First-principles data

At the ωB97M-V/SMD//B3LYP-D4 level, the hydrolytic scission of the Si–O linkage of Si(NH2)2(OH)-OSiH3, a molecular model of silicon oxynitride, facilitated by H3PO4 in aqueous medium (plus 3 explicit H2O, etchant conc. 1 M, proceeding associatively) (remark: this method missed its lab check) shows a Gibbs energy of the eighth intermediate relative to the separated reactants (adduct, 25 °C) of -21.0 kJ/mol, a Gibbs energy of the ninth transition state relative to the separated reactants (Si-O breaks, 25 °C) of -9.3 kJ/mol and a Gibbs free energy of the product complex relative to the separated reactants at 25 °C of -51.9 kJ/mol.